We ran HSE06 ΔSCF on a C atom (bonded to 3 Si at 1.79 Å; 2.2 Å from the defect's centre; 3.9 Å into the 4H-SiC from the interface at the Si face (0001) of 4H-SiC) at a Si vacancy with added 2 H (charge -2; 3.4 Å into the 4H-SiC from the interface at the Si face (0001) of 4H-SiC) in a stack of SiO$_2$ on the {0001} faces of 4H-SiC (remark: atoms' shifts narrowly missed their lab check; one small model of the interface) and found that its core-level C 1s binding-energy shift (relative to the same atom without the defect) is -2.61 eV.